{"formula": "orthorhombic BiInOTe", "sg": "Cmme", "case": "at 1.5 GPa", "xc": "mTASK", "calculated band gap [eV]": 0.0}
{"formula": "YPtAu2", "sg": "P4/mmm", "xc": "PBEsol", "density of electronic states g(E) within roughly 0.2 eV on either side of the Fermi level [states/eV per atom]": 0.668, "mean magnitude of the group velocity on the Fermi surface [10⁵ m/s]": 4.629}
{"formula": "tetragonal K₆S₂Se", "sg": "I4/mmm", "xc": "PBEsol", "remark": "doubtful", "orientationally averaged effective hole mass (harmonic average) [mₑ]": 3.101}
{"formula": "Fe3Al", "sg": "Fm-3m", "xc": "r²SCAN+SOC", "magnetic moment per atom [μB/atom]": 1.9, "experiment": "saturation moment per atom = 1.3 μB"}
{"formula": "orthorhombic InCu₂", "sg": "Cmcm", "xc": "HSE06", "minimum optical phonon frequency ω_min at the Γ point (imaginary modes negative) [cm⁻¹]": 76.22}
{"formula": "monoclinic CoMn₂CrTa₂", "sg": "C2/m", "xc": "vdW-DF-cx", "mean atomic volume [Å3/atom]": 13}
{"formula": "tetragonal InZnZrHf", "sg": "I4/mmm", "case": "at 5 GPa", "xc": "r2SCAN", "unit-cell parameter a [Å]": 4.268, "c-axis lattice parameter [Å]": 16.67, "mass per unit volume [g/cc]": 9.841, "mean nearest-neighbour distance [Å]": 2.887, "distance from indium to the closest atom in its first coordination shell [Å]": 3.018, "largest In–ligand distance in the first coordination shell [Å]": 3.142}
{"formula": "rhombohedral CaBaPI", "sg": "R3m", "xc": "r2SCAN", "heat of formation [eV/atom]": -1.7}